DFT-r2SCAN run on platinum telluride (Pt2Te3) (R-3) finished: E_form = -0.30 eV/atom
DFT-r2SCAN run on K8Zn4Ge4O15 (P21) finished: ρ = 3.85 g/cc, formation energy with respect to competing phases = 11 meV atom⁻¹, cohesive energy E_c = 4.11 eV/atom
r2SCAN+U run on LiVO3 (P21/c) finished: cell volume per atom = 11.8 A^3/atom
DFT-r2SCAN run on KNb12C8Se8 (P3m1) finished: cell volume per atom = 18.2 A^3/atom
r2SCAN+rVV10 run on Ca-Ir-Ga-Al compound CaIr2GaAl (P4/nmm), (001) slab finished: specific surface energy = 0.59 J m⁻²
r2SCAN+rVV10 run on calcium cadmium oxide (CaCdO2) (Fd-3m) finished: E_form = -2.31 eV/atom
r2SCAN+U+rVV10 run on Ni2GeRe2TeO14 (P-31c) finished: cell volume per atom = 12.6 A^3/atom
r2SCAN+rVV10 run on Fr2Sc4O7 (P21/c) finished: net magnetic moment μ = 0.00 Bohr magnetons per atom
DFT-r2SCAN run on La2ScAlO6 (P21/c) finished: calculated lowest direct bandgap = 4.85 eV
DFT-r2SCAN run on yttrium scandium carbide (YSc3C3) (R3c) finished: cell volume per atom = 14.4 A^3/atom
DFT-r2SCAN run on (1-10)-oriented Li3CuGa4Si8O24 surface (P1) finished: specific surface energy = 0.86 J m⁻²
r2SCAN+rVV10 run on Co4CuGa9Ge2 (P2), (111) surface, no spin finished: specific surface energy = 1.26 J m⁻²
DFT-r2SCAN run on ordered In1.5Al0.5S3 (R3) finished: cell volume per atom = 20.9 A^3/atom
DFT-r2SCAN run on Ta3SbO9 (Pnma) finished: ρ = 8.39 g/cc, formation energy with respect to competing phases = 51 meV atom⁻¹, cohesive energy E_c = 6.73 eV/atom
DFT-r2SCAN run on iron boride (FeB3) (P-1), spin-restricted finished: ρ = 4.97 g/cc, cohesive energy E_c = 5.90 eV/atom, total DOS at the Fermi energy = 0.246 per eV per atom
r2SCAN+rVV10 run on K2Hf3Pd9As3P4 (P21/m) finished: ρ = 8.95 g/cc, formation energy with respect to competing phases = 33 meV atom⁻¹, cohesive energy E_c = 4.81 eV/atom, total DOS at the Fermi energy = 0.49 per eV per atom
DFT-r2SCAN run on TaMo7Ge8Si8 (P4mm) finished: net magnetic moment μ = 0.00 Bohr magnetons per atom
DFT-r2SCAN run on CsTi20N24 (P-3m1) finished: net magnetic moment μ = 0.00 Bohr magnetons per atom
DFT-r2SCAN run on calcium niobium carbide (Ca6Nb21C26) (Fm-3m) finished: bulk modulus K = 238 GPa
DFT-r2SCAN run on (001)-oriented KTl3Cr2V2F12 surface (P-4m2) finished: specific surface energy = 0.36 J m⁻²
RPBE run on strontium niobium oxide (Sr3Nb4O12) (Pmma), (010) slab finished: RPBE-calculated hydrogen adsorption energy ΔE_H* = -0.18 eV
DFT-r2SCAN run on Na2Mg5Al18O32F2 (R-3m) finished: E_form = -3.22 eV/atom
DFT-r2SCAN run on gallium selenate (Ga2(SeO4)3) (R-3) finished: shear elastic modulus = 34 GPa, elastic modulus = 85 GPa
r2SCAN+U+rVV10 run on Mn3H4As2O8 (P-3) finished: E_form = -1.52 eV/atom
RPBE run on lutetium bismuthide (LuBi) (P63/mmc), (10-10) slab finished: RPBE-calculated nitrogen adsorption energy ΔE_N* = 0.39 eV
r2SCAN+U ΔSCF, scaled to measurement run on yttrium aluminum bromide (YAlBr6) (P-1) finished: estimated energy of the first Ce³⁺ 4f–5d absorption band = 3.42 eV
DFT-HSE06 run on LaSb3O9 (P21/m) finished: calculated lowest direct bandgap = 3.31 eV
HSE06 with spin-orbit coupling run on AgGaTeSe (I212121) finished: offset of the lowest direct bandgap above the fundamental bandgap (HSE06 hybrid functional with spin–orbit interaction) = 0.00 eV, HSE06 band gap reduction due to spin-orbit coupling = 0.18 eV
HSEsol run on yttrium nickel oxide (Y2Ni2O7) (Fd-3m) finished: calculated lowest direct bandgap = 1.93 eV, ρ = 5.96 g/cc, formation energy with respect to competing phases = 102 meV atom⁻¹
DFT-HSE06 run on lead molybdenum oxide (Pb2Mo3O8) (R3m) finished: calculated lowest direct bandgap = 2.18 eV
DFT-r2SCAN run on CuUO2Cl4 (P-1) finished: ρ = 4.35 g/cc, formation energy with respect to competing phases = 59 meV atom⁻¹, cohesive energy E_c = 4.39 eV/atom
DFT-r2SCAN run on Mo-Pt compound MoPt2 (Immm), (015) slab finished: E_vac − E_F = 5.19 eV